Computed values

Compound  Space group  Case  Method  Remark  Isotropic ⁴⁵Sc hyperfine coupling a [MHz]  Axial ⁴⁵Sc hyperfine coupling b (A∥ = a + 2b) [MHz]
4H-SiC  P63mc  Be on Si's site next to Sc on Si's site, 4H polytype, charge -2, spin 1/2, on the hexagonal site of Si and the quasi-cubic site of Si, about Cs symmetry, nucleus: Sc with 5 C at 2.10 to 2.79 Å, part of the defect, 2.11 Å from the atom with the most spin  PBEsol on HSE06 geometries  transition-metal guests' couplings missed their lab check  36.8  28.6
wurtzite GaN  P63mc  Ga vacancy paired with a substitutional Sc impurity at the Ga site, charge -2, spin 1/2, about C1 symmetry, nucleus: Sc with 4 N at 1.94 to 2.17 Å, part of the defect, 4.59 Å from the atom with the most spin  HSE06  transition-metal guests' couplings missed their lab check  -0.33  -0.28
HfZrO4 (hafnium zirconium oxide)  Pc  substitutional Sc impurity at the Hf site paired with a substitutional Ga impurity at the Hf site, polar orthorhombic phase, Hf and Zr in alternate (001) planes, charge -1, spin 1/2, about C1 symmetry, nucleus: Sc with 7 O at 2.05 to 2.41 Å, part of the defect, 2.41 Å from the atom with the most spin  PBEsol on HSE06 geometries  transition-metal guests' couplings missed their lab check; this charge is never the stable one  -7.35  0.84
monoclinic HfO2  P21/c  substitutional Sc impurity at the Hf site paired with a substitutional C impurity at the O site, charge 0, spin 1/2, on the O site with 3 Hf at a mean 2.08 Å, about C1 symmetry, nucleus: Sc with 6 O at 2.11 to 2.22 Å and 1 C at 2.29 Å, part of the defect, 2.29 Å from the atom with the most spin  DD-PBE0 on HSE06 geometries  transition-metal guests' couplings missed their lab check  8.96  3.06